With r²SCAN, we obtain for orthorhombic DyHf₄N₆ [Cmcm] an atomic volume of 12.4 A^3/atom.
Calculations on tetragonal Zn₂SiTe₄ [I-42m] with r²SCAN yield a clamped-ion permittivity ε∞ computed with the r2SCAN functional of 8.23.
Calculations on hexagonal Zr₆FeTe₂ [P-62m] with r²SCAN yield a degree of elongation of the equilibrium particle shape of 1.34, a particle flatness (Wulff model) of 1, a Wulff area fraction of the main facet family of 51 %, a ⟨γ⟩_Wulff of 1.30 J m-2, a formation energy at a particle size of 5 nm of -0.324 eV per atom and a Wulff crystal sphericity of 0.93.
With r²SCAN, we obtain for cubic Au₇PS₆ [P2₁3] a magnetization M of 0.00 μ_B/atom.
With the study of doping limits (r2SCAN, against HSE06's band edges), we obtain for triclinic CuSn₁₂Si₁₆As₃ [P1] an n-type Fermi-level pinning position below the conduction band edge of 0.51 eV and a p-type dopability limit above the valence band edge of 0.26 eV.
Calculations on orthorhombic CuPtSbS₂ [Cmc2₁] with r2SCAN+rVV10 yield an E_form of -0.46 eV per atom.
Calculations on tetragonal Al₄Bi₃As [I-42m] with r2SCAN+rVV10 yield an atomic volume of 29.3 A^3/atom.
With r²SCAN, we obtain for the (010) surface of BaZn2O3 [Cmcm] a specific surface energy of 0.82 J m-2.
Calculations on monoclinic Ca₃NCl₃(001) [P2₁/m] with r²SCAN yield a specific surface energy of 0.15 J m-2.
Calculations on tetragonal Ga₂SiS [I-42d] with r²SCAN yield an E_form of -0.34 eV per atom.
With r²SCAN, we obtain for tetragonal DyCuAl₃ [I4mm] (remark: 4f moments left out) a magnetization M of 0.00 μ_B/atom.
Calculations on trigonal Sc₂Hf₃N₄ [P-3m1] with r²SCAN yield an elastic shear modulus of 87 GPa and a Young's modulus E of 226 GPa.